[r²SCAN] a-Al2O3-SiO2 (molar ratio 69.5:30.5) (remark: a learned potential made the glass): ε(0) = 7.60
[r²SCAN] a-TiO2–Al2O3–Ta2O5 (58.2 mol% TiO2, 21.3 mol% Al2O3, 20.6 mol% Ta2O5) (remark: a learned potential made the glass): ε(0) = 20.0
[r²SCAN+rVV10] a-Te85Se8Ga7 (remark: a learned potential made the glass): density = 5.609 g cm⁻³, elastic modulus = 19.6 GPa, ⟨CN⟩ = 2.40, mean bond distance = 2.767 Å, energy of formation ΔEf = 0.0283 eV/atom
[r²SCAN with HSE06's shift] amorphous AlLaMgOxNy (Al:La:Mg = 69:20:11, O:N = 57:43) (remark: a learned potential made the glass): refractive index at 633 nm = 1.991
[r²SCAN with HSE06's shift] amorphous Sn58Zn22Hf14In6 oxide (remark: a learned potential made the glass): refractive index at 633 nm = 2.059
[r²SCAN with HSE06's shift] a-Al0.56Mg0.29Sr0.15O0.64N0.43 (remark: a learned potential made the glass): calculated Tauc bandgap Eg = 3.60 eV, refractive index at 633 nm = 1.874
[r²SCAN+rVV10] a-Te68Ga17Ge15 (remark: a learned potential made the glass): density = 5.365 g cm⁻³, elastic modulus = 23.5 GPa, ⟨CN⟩ = 2.84, mean bond distance = 2.674 Å, energy of formation ΔEf = -0.0874 eV/atom
[r²SCAN+rVV10] amorphous Si13Se50Te37 (remark: a learned potential made the glass): density = 4.556 g cm⁻³, elastic modulus = 15.1 GPa, ⟨CN⟩ = 2.31, mean bond distance = 2.482 Å, energy of formation ΔEf = -0.0879 eV/atom
[r²SCAN] a-ZnO–WO3–MgO–Ga2O3 (68.4 mol% ZnO, 18.7 mol% WO3, 9.3 mol% MgO, 3.6 mol% Ga2O3) (remark: a learned potential made the glass): ε(0) = 12.4
[r²SCAN+rVV10] a-In2O3-ZnO-Ga2O3 (36.2 mol% In2O3 and 17.7 mol% Ga2O3, balance ZnO) (remark: a learned potential made the glass): density = 6.213 g cm⁻³, elastic modulus = 103 GPa, average cation coordination number = 4.96, mean bond distance = 2.061 Å, energy of formation ΔEf = -1.77 eV/atom
[r²SCAN+rVV10] amorphous Hf55Zr26Ti19 oxide (remark: a learned potential made the glass): density = 7.475 g cm⁻³, elastic modulus = 138 GPa, average cation coordination number = 6.33, mean bond distance = 2.087 Å, energy of formation ΔEf = -3.62 eV/atom
[r²SCAN+rVV10] amorphous Sn62Si26Zn12 oxide (remark: a learned potential made the glass): density = 5.268 g cm⁻³, elastic modulus = 89.8 GPa, average cation coordination number = 5.12, mean bond distance = 1.966 Å, energy of formation ΔEf = -2.01 eV/atom
[r²SCAN] a-Al0.6Si0.26B0.14O0.94N0.46 (remark: a learned potential made the glass): ε(0) = 7.87
[r²SCAN+rVV10] a-Se48Si28Ge15Sb9 (remark: a learned potential made the glass): density = 3.959 g cm⁻³, elastic modulus = 27.4 GPa, ⟨CN⟩ = 2.96, mean bond distance = 2.409 Å, energy of formation ΔEf = -0.197 eV/atom
[r²SCAN with HSE06's shift] amorphous Si11Te89 (remark: a learned potential made the glass): refractive index at 1550 nm = 4.398
[r²SCAN] a-Hf0.75Al0.25O1.18N0.46 (remark: a learned potential made the glass): ε(0) = 21.1
[r²SCAN with HSE06's shift] a-Ta2O5-SiO2 (molar ratio 66.7:33.3) (remark: a learned potential made the glass): calculated Tauc bandgap Eg = 4.77 eV, refractive index at 633 nm = 2.003
[r²SCAN] a-Ta2O5-SiO2-ZrO2-HfO2 (molar ratio 66.7:15:10:8.3) (remark: a learned potential made the glass): ε(0) = 15.9
[r²SCAN+rVV10] amorphous As50Te42Se8 (remark: a learned potential made the glass): density = 5.195 g cm⁻³, elastic modulus = 19.5 GPa, ⟨CN⟩ = 2.54, mean bond distance = 2.596 Å, energy of formation ΔEf = 0.102 eV/atom
[r²SCAN with HSE06's shift] a-Ta2O5–La2O3–HfO2 (51.3 mol% Ta2O5, 22.6 mol% La2O3, 26.1 mol% HfO2) (remark: a learned potential made the glass): calculated Tauc bandgap Eg = 4.95 eV, refractive index at 633 nm = 2.053
[HSE] a-SiO1.71N0.19 (remark: a learned potential made the glass): calculated electronic gap counting tail states = 5.51 eV
[r²SCAN] a-Y2O3-Al2O3 (molar ratio 90:10) (remark: a learned potential made the glass): ε(0) = 16.0
[r²SCAN with HSE06's shift] amorphous As26Ge20P14Te40 (remark: a learned potential made the glass): refractive index at 1550 nm = 4.505
[r²SCAN+rVV10] amorphous In16Se84 (remark: a learned potential made the glass): density = 4.776 g cm⁻³, elastic modulus = 18.9 GPa, mean bond distance = 2.545 Å, energy of formation ΔEf = -0.153 eV/atom
[r²SCAN] a-Si0.95Zr0.05O1.33N0.44 (remark: a learned potential made the glass): ε(0) = 5.23
[r²SCAN+rVV10] amorphous Ta61Si39 oxide (remark: a learned potential made the glass): density = 5.426 g cm⁻³, elastic modulus = 77.9 GPa, average cation coordination number = 4.87, mean bond distance = 1.834 Å, energy of formation ΔEf = -2.99 eV/atom
[r²SCAN with HSE06's shift] a-HfO2-Nb2O5 (molar ratio 95.8:4.2) (remark: a learned potential made the glass): calculated Tauc bandgap Eg = 4.72 eV, refractive index at 633 nm = 2.113
[r²SCAN] a-TiO2-GeO2-ZrO2 (molar ratio 62:33:5) (remark: a learned potential made the glass): ε(0) = 16.2
[r²SCAN+rVV10] amorphous Si80Ti20 oxide (remark: a learned potential made the glass): density = 2.435 g cm⁻³, elastic modulus = 63.6 GPa, average cation coordination number = 4.07, mean bond distance = 1.665 Å, energy of formation ΔEf = -3.02 eV/atom
[r²SCAN+rVV10] a-S36Sb33Ge31 (remark: a learned potential made the glass): density = 4.599 g cm⁻³, elastic modulus = 33.1 GPa, ⟨CN⟩ = 3.00, mean bond distance = 2.534 Å, energy of formation ΔEf = -0.0672 eV/atom
[r²SCAN] Fe57B35Zr8 metallic glass (remark: a learned potential made the glass): density = 6.911 g cm⁻³, ⟨CN⟩ = 11.7, mean bond distance = 2.435 Å, energy of formation ΔEf = -0.0996 eV/atom
[r²SCAN] a-La2O3–Al2O3–HfO2 (68.2 mol% La2O3, 18.7 mol% Al2O3, 13.1 mol% HfO2) (remark: a learned potential made the glass): ε(0) = 21.5